First-principles data

## tetragonal RuYLa2Sr (P4/mmm, No. 123)
r2SCAN results
intensity reflection coefficient at 450 nm: 52 %
intensity reflection coefficient at 550 nm: 49 %
intensity reflection coefficient at 633 nm: 46 %
intensity reflection coefficient at 650 nm: 47 %